When the Mössbauer signal from 57Fe nuclei in C10H16FeN6O2 (Cc) is calculated with r²SCAN+rVV10, the isomer shift at Fe nuclei relative to bcc Fe is -0.34 mm/s, the Fe quadrupole splitting is 0.96 mm/s, the Vzz(Fe) is 5.41 ×10²¹ V/m² and the η of the EFG at Fe is 0.65.

We ran HSE06 hybrid DFT on RbHg2RuBr8 (P-1) and found that its maximum absolute local magnetic moment on Ru (atomic-sphere integration) is 0.78 Bohr magnetons.